Computed values

1. Nb<sub>2</sub>CSn MAX phase, neutral C vacancy (VC), 32-atom cell, chemical potentials of the pure elements: PET-OMAD-S (machine-learned potential) defect formation energy 2.32 eV
2. α-Zr (P63/mmc), neutral Zr vacancy, 36-atom cell, from the pure elements: MEAM (force field) defect formation energy 2.13 eV [experimental value: Zr (β (bcc), Im-3m): vacancy formation energy = 1.75 eV]
3. rhombohedral KRbSn<sub>2</sub>O<sub>3</sub> (R-3m), neutral Sn vacancy (VSn), 28-atom cell, chemical potentials of the pure elements: PBE (remark: doubtful: it includes the strain energy of another functional's geometry) defect formation energy 4.15 eV
4. BiSb3SeTe5 (Cm), neutral Te-on-Sb antisite (site 1 of 3), 30-atom cell, from the pure elements: PBE+D3(BJ) (remark: doubtful) defect formation energy 0.87 eV
5. cubic Mg (Fm-3m), neutral Mg self-interstitial (Mg<sub>i</sub>), 27-atom cell, chemical potentials of the pure elements: PET-OMat-S (machine-learned potential) defect formation energy 2.36 eV
6. orthorhombic Ni<sub>2</sub>Si (Pnma), neutral Ni antisite on the Si site (NiSi), 24-atom supercell, Ni-rich conditions: vdW-DF-cx (remark: doubtful: it includes the strain energy of another functional's geometry) defect formation energy 0.01 eV
7. rhombohedral Ga<sub>3</sub>AlAsSb<sub>3</sub> (R3m), neutral As vacancy (VAs), 32-atom cell, chemical potentials of the pure elements: PBEsol+D3(BJ) (remark: doubtful: it includes the strain energy of another functional's geometry) defect formation energy 3.20 eV
8. orthorhombic Cu<sub>2</sub>InAlO<sub>4</sub> (Pnnm), neutral In vacancy (VIn), 32-atom cell, chemical potentials of the pure elements: PET-OMat-S (machine-learned potential) defect formation energy 5.21 eV